Calculated properties

Calculations on [Ga(C₂H₈N₂)(H₂O)₄]³⁺ dissolved in water (octahedral, singlet, ligand bound by 2 amine N; ligand, in any protonation state: ethylenediamine) with ωB97M-V/SMD//B3LYP-D4 with no outer waters yield a HOMO energy of -11.915 eV, a LUMO eigenvalue (state may have diffuse character) of 0.170 eV, a continuum solvation energy of -1881.8 kJ/mol and a total dipole moment (COM origin) of 7.90 D. Calculations on the reaction O-H* + O-ZrCl3* → (O)2ZrCl2* + HCl (later ligand exchange; following O-H* + ZrCl4 → O-ZrCl3* + HCl; the grafted Zr is bonded to one O and one OH of the surface) on amorphous SiO₂ with 4.1 OH/nm² (lateral cell area of 1.45 nm²) with transition-state theory on ωB97M-V//r2SCAN+rVV10 (remark: r2SCAN+rVV10 missed its lab check on barriers; a higher saddle may lie on the way; one patch of a glass that a learned potential made; the products lie above the transition state; the saddle may be that of another motion) yield a common logarithm of the reaction rate constant over the barrier (s⁻¹) at T = 100 °C of 6.4, a common logarithm of the reaction rate constant over the barrier (s⁻¹) at T = 200 °C of 7.7, a common logarithm of the reaction rate constant over the barrier (s⁻¹) at T = 300 °C of 8.6 and a common logarithm of the reaction rate constant over the barrier (s⁻¹) at T = 400 °C of 9.2. Calculations on CH₃C(ads) → CH₃(ads) + C(ads) on mixed-terminated (Ni/Si) NiSi(111) with r2SCAN+rVV10//rev-vdW-DF2 (remark: the same calculation in rev-vdW-DF2 missed its lab check) yield a forward activation barrier from the adsorbed reactant of 2.26 eV. With optB88-vdW//rev-vdW-DF2, we obtain for surface-bound SiH₃SiH on (210)-oriented TiSi (silicon termination, axial lengths b < c < a) (remark: the same calculation in rev-vdW-DF2 missed its lab check) a reaction energy of formation from gaseous SiH₄ and gaseous H₂ of -1.05 eV. Calculations on an isolated pair of neutral K and Tc atoms (lowest electronic state found, the interaction energy over the bare nuclei's repulsion) with scalar-relativistic r2SCAN (remark: not checked against measurements) yield a screening function of the repulsive pair potential at 0.25 Å of 0.185, a screening function of the repulsive pair potential at 0.3 Å of 0.147, a screening function of the repulsive pair potential at 0.35 Å of 0.119, a screening function of the repulsive pair potential at 0.4 Å of 0.0938, a screening function of the repulsive pair potential at 0.45 Å of 0.0756 and a screening function of the repulsive pair potential at 0.5 Å of 0.0620. With LAK on r2SCAN geometries, we obtain for an O atom (bonded to 2 In and 2 Zn; 3.06 Å from the defect) at an O vacancy holding one H (charge +1; as H on metal; the missing O was bonded to 2 In and 2 Zn; nearest metals Zn at 2.0 Å, In at 2.3 Å, Zn at 2.4 Å, In at 2.5 Å and Zn at 2.9 Å) in amorphous In-Ga-Zn oxide (In:Ga:Zn = 5:1:6) (remark: such values missed their lab check; a learned potential made the glass) a C_Q(¹⁷O) of -3.02 MHz. Calculations on the ligand-exchange pathway from WO₂Cl₂ + AlH₃ to WH(O)₂Cl + AlH₂Cl in the gas phase with CCSD(T)//ωB97X-D3(BJ) (remark: not checked against measurements; its basis overbinds saddles with such heavy atoms, so the barrier is probably too low) yield a H(TS) − ΣH(isolated starting reactants) at 298 K for step 2 of 2 on the singlet path of -85.7 kJ/mol. With r2SCAN+rVV10, we obtain for HF/fluorinated In₂O₃(111) (bixbyite, 1.1 HF per nm² adsorbed on a surface with 3.4 bridging F per nm²) (A = 1.78 nm² per surface cell) (remark: a rebuilt layer, which a real surface needn't reach) a HOMO level of the slab's upper half relative to vacuum of -7.22 eV and a lowest unoccupied state in the upper half of the slab, referenced to the vacuum level of -5.38 eV. Calculations on O on N's site in a stack of monoclinic ZrO2(010) between TiN(001) electrodes with 5.5 more O per nm² (in the electrode's outer plane at interface 1, at a site bonded to 5 Ti, 9.2×10¹³ per cm²) with DFT-HSE06 (remark: one site in one model; only its sign was checked against measurements) yield a change in the barrier to electrons at the gate electrode (positive when the effective work function goes up) of 0.02 eV. With ωB97X-D3(BJ), we obtain for gaseous TaCl4(O2CH)⁺ (doublet, cation of: tetrachloro(formato)tantalum) a smallest Cl–Ta–O valence angle of 83 °, a largest chlorine–tantalum–oxygen bond angle of 154 ° and an O–Ta–O interatomic angle of 61 °. With r2SCAN + T-matrix and Boltzmann transport, we obtain for Si substituting for As in B3 aluminum arsenide (charge state -1, free-carrier scattering neglected, defect concentration 1 × 10²⁰ cm⁻³) (remark: this method missed its lab check on dopants that give free carriers; the defect's scattering is probably a little low) a phonon thermal conductivity at 200 K of 94.6 W/m-K, a phonon thermal conductivity at 400 K of 49.2 W/m-K and a phonon thermal conductivity at 600 K of 32.3 W/m-K. Calculations on a vacancy of Si in diamond cubic Si [Fd-3m] (in its lowest form at each charge) with DFT-HSE06 (remark: a charge isn't stable at this strain) yield a formation energy shift for q = +2 at EF = EV under +2% in-plane biaxial strain on (001), energetically preferred orientation of 307 meV and a formation energy at -1% strain under [110] uniaxial stress relative to the unstrained crystal, charge state +2, energetically most favourable orientation, Fermi level at the valence band maximum of 118 meV. With LAK on r2SCAN geometries, we obtain for a Ga atom (neighbours O at 1.82, 1.85 and 1.87 Å; nearest metal Zn at 3.04 Å; 1.8 Å from the defect) with the most spin in its sphere at an O vacancy (charge +1; the missing O was bonded to 1 In and 2 Ga; nearest metals Ga at 1.8 Å, Ga at 2.0 Å, In at 2.5 Å, In at 3.2 Å and Ga at 3.7 Å) in a-InGaZnO₄ model prepared by cooling at 3 K/ps (remark: a learned potential made the glass; this form is never the stable one in HSE06) a l = 0 component of the spin population in the atom's PAW augmentation sphere of 0.052 electrons, an atomic p spin population (PAW sphere) of 0.073 electrons and an on-site d spin population (PAW sphere) of 0.010 electrons. Calculations on Cl occupying the oxygen site in amorphous 2:3:1 In-Ga-Zn oxide (at an O site with original Ga–O bonds of 1.94 and 2.06 Å and In–O bonds of 2.23 and 2.37 Å, EF at the CBM, referenced to ½Cl₂ and ½O₂) with HSE06 (relaxed in HSE06) (remark: a learned potential made the glass; not checked against measurements; one site in one model) yield a defect formation energy, q = +1 of 2.17 eV. Calculations on As on N's site next to a vacancy of Ga in wurtzite GaN [P63mc] (in its lowest form at each charge) with DD-r2SCAN (remark: not checked against measurements) yield a relaxation volume (charge state -3, electron reservoir at the VBM) of 14.1 Å³, a V_rel (q = -3, EF = CBM) of -4.0 Å³, a sensitivity of the defect formation energy to biaxial tensile strain in the (001) plane, charge state -3, electron chemical potential at the VBM of -186 meV/%, a strain derivative of the defect formation energy for uniaxial stress along [100] (tensile strain positive), charge state -3, EF at the VBM, minimum over defect orientations of -82 meV/% and a strain coefficient of the formation energy (tension positive) for uniaxial loading along [100] with free lateral relaxation, most positive over orientations, charge -3, Fermi level at EV of -53 meV/%. With rev-vdW-DF2, we obtain for the band of the bend of NH bonded to C and Hf (mixed with the skeletal bend at OH bonded to two Hf; the lower in wavenumber of 2 such; one mode per cell) at the reacting site after the step OH* + aniline → NHPh* + H2O on hydroxylated (1̄11) face of monoclinic-phase HfO₂ with singly coordinated OH at 2.3 nm⁻² and bridging OH at 2.3 nm⁻² (A_cell = 1.3 nm²) (remark: not checked against measurements; the product may have lower forms; less sure, as it couples to atoms that were held) an absolute IR intensity A per cell (E-field perpendicular to the surface) of 31 km/mol.